Calculated properties

Within BEEF-vdW on rescaled rev-vdW-DF2 geometries, the Si-terminated ZrSi2(021) surface with one Si atom at 5.6 Å depth replaced by Rh (c shortest, b longest axis (c < a < b)) (remark: the same calculation in rev-vdW-DF2 missed its lab check on pure metals) is found to have a substitution energy (Rh taken from solid Rh, Si returned to solid Si) of 0.95 eV. The band of the wag of AsH2 bonded to Ge (mixed with the bend of GeH bonded to Ge and two Si; rock of AsH2 bonded to Ge; one mode per cell) at the reacting site after the step AsH3(g) → AsH2* + H* (at two bonded surface atoms (bare Ge and bare Ge)) on Si(110) covered with hydrogen except at the reacting site (cell area 1.3 nm²) was studied in r2SCAN+rVV10 (remark: the product may have lower forms), where its share of the named motion in the band equals 44 %. Within optB88-vdW//rev-vdW-DF2, N2H4* dissociation into NH2NH* + H* on the Ir(211) surface at an acac coverage of 1.6 nm⁻² (1.82 nm² cell, acac: acetylacetonate) (remark: the same calculation in rev-vdW-DF2 missed its lab check on clean surfaces' barriers; the layer rearranges into a higher form than its reference, and a lower one may exist; the layer has a lower arrangement that the search missed; the layer rearranges into a lower form than its reference; the search may have missed a lower arrangement of the layer) is found to have an activation barrier from the adsorbed reactant of 0.88 eV and a reverse activation barrier from the separately adsorbed products of 1.14 eV. CoH(PF3)4* → CoH(PF3)3* + PF3* on the (100) face of CoSi, Co/Si-terminated, with 2.6 N(CH3)2 nm⁻² preadsorbed (surface cell area 1.56 nm²) was studied in optB88-vdW//rev-vdW-DF2 (remark: the same calculation in rev-vdW-DF2 missed its lab check on clean surfaces' barriers; only an estimate, as no saddle converged), where its energy of the transition state relative to the gas-phase reactant equals 0.02 eV.